According to phonons at Γ and the response to a field (r²SCAN+rVV10), TiGeO3 (space group R-3) has a static permittivity, as AMSET was given it of 25.6 and a polar phonon's effective energy of 77 meV.
At the phonons at Γ and the response to a field (r²SCAN) level, In3AlP4 (space group P-43m) shows a static permittivity, as AMSET was given it of 11.7 and a polar phonon's effective energy of 43 meV.
According to phonons at Γ and the response to a field (r²SCAN+rVV10), barium copper chloride (BaCuCl3) (space group Cmcm) (temperature: 900, bands: hse06, carriers: electrons, doping: 19) has a static permittivity, as AMSET was given it of 7.3 and a polar phonon's effective energy of 24 meV.
According to phonons at Γ and the response to a field (r²SCAN+rVV10), InSbSe (space group Pnma) (temperature: 600, bands: hse06, carriers: holes, doping: 19) has a static permittivity, as AMSET was given it of 13.4 and a polar phonon's effective energy of 19 meV.